formula & symmetry & method & theoretical band gap [eV] \\
\hline
La3SbSe3 & Cc, #9 & hybrid DFT (HSE06) & 1.27 \\
LiRhBe4 & F-43m, #216 & DFT (PBE) & 0.00 \\